Computed values

Formula & Case & Theory & Remark & O 1s binding energy shift in the initial-state approximation, relative to the O mean in the pristine film [eV] & O 1s BE shift (initial state only, same atom, defective minus pristine) [eV] \\
\hline
a-In–Ga–Zn–O with cation ratio In:Ga:Zn = 4:2:3 & O atom (bonded to 3 In and 1 Zn; to 3 In without the defect; 3.03 Å from the defect) at an O vacancy with one H 3.7 Å away (charge -1; as H on metal; the missing O was bonded to 1 In, 1 Ga and 2 Zn; the metals nearest to the vacant site are Zn at 1.6 Å, In at 2.0 Å, In at 2.2 Å, Zn at 2.3 Å and Ga at 3.0 Å) & DFT-r2SCAN & not checked against measurements; a learned potential made the glass; it may ionize in a larger cell; metals trap two of the electrons, and in HSE06 such forms are almost never as stable as charge +1; without the cell's charged background, about 0.2 eV higher per unit of positive charge; with the core hole its sign may differ & 0.22 & 0.47 \\
a-In–Ga–Zn–O with cation ratio In:Ga:Zn = 4:1:1 & O atom (bonded to 2 In and 1 Zn; 2.88 Å from the defect) at an O vacancy holding one H (charge -1; as H on metal; the missing O was bonded to 4 In; nearest metals In at 1.8 Å, In at 2.1 Å, In at 2.5 Å, In at 2.5 Å and Ga at 3.4 Å) & DFT-r2SCAN & not checked against measurements; a learned potential made the glass; it may ionize in a larger cell; metals trap two of the electrons, and in HSE06 such forms are almost never as stable as charge +1; without the cell's charged background, about 0.2 eV higher per unit of positive charge; with the core hole its sign may differ & -0.27 & 0.06 \\